First-principles data

According to LAK on r2SCAN geometries, an O atom (neighbours Ga at 1.85 Å (which has 4 O), Ga at 1.90 Å (5 O), In at 2.09 Å (3 O); 3.79 Å from the defect) at an O vacancy holding one H (charge -1; as H on metal; the missing O was bonded to 2 In and 2 Zn; nearest metals In at 1.5 Å, In at 2.1 Å, Zn at 2.5 Å, Zn at 2.6 Å and Ga at 3.9 Å) in amorphous InGaZnO4 of low density (5.24 g/cm³) (remark: such values missed their lab check; a learned potential made the glass; metals trap two of the electrons, and in HSE06 such forms are almost never as stable as charge +1) has a quadrupole coupling C_Q of ¹⁷O of 3.75 MHz and a field-gradient asymmetry η of 0.32.